Simulation summary

1. HBr adsorbed on amorphous SiO₂ functionalized with Si-CH₃ groups at 4.1 per nm², molecularly adsorbed at 0.69 per nm²: rev-vdW-DF2//r2SCAN+rVV10 (remark: not checked against measurements; one small patch, and a learned potential made the glass) adsorption energy (negative if bound) -0.35 eV
2. HCOOH on the fully Si–H terminated Si(110) surface, molecularly adsorbed at 0.80 per nm²: ωB97M-V//r2SCAN+rVV10 (remark: not checked against measurements; at best metastable, as a reacted form is lower in r2SCAN+rVV10) adsorption energy (negative if bound) -0.22 eV
3. GaMe3 adsorbed on hydroxylated monoclinic HfO2(001), with 7.6 bridging OH per nm², coverage 0.95 per nm², intact: ωB97M-V//r2SCAN+rVV10 (remark: not checked against measurements) adsorption energy (negative if bound) -1.20 eV
4. W(NtBu)2(NMe2)2 adsorbed on bare Ru(0001), molecularly adsorbed at 0.63 per nm²: r2SCAN+rVV10 (remark: this method missed its lab check; partly dissociated, with a bond stretched by over 18%; at best metastable, as a reacted form is lower in r2SCAN+rVV10) adsorption energy (negative if bound) -4.06 eV
5. C₂H₆/fluorinated α-Al₂O₃(0001) (15.3 bridging F nm⁻²), molecularly adsorbed at 0.73 per nm²: rev-vdW-DF2//r2SCAN+rVV10 (remark: not checked against measurements) adsorption energy (negative if bound) -0.15 eV
6. Mo((CH3)3CN)2Cl2 adsorbed on Mo(110): optB88-vdW//rev-vdW-DF2 (remark: the same calculation in rev-vdW-DF2 missed its lab check; some starts fell apart, so it may be short-lived) adsorption energy (negative if bound) -5.54 eV, formation energy (against Mo(s), CH4(g), NH3(g), HCl(g) and H2(g)) -0.56 eV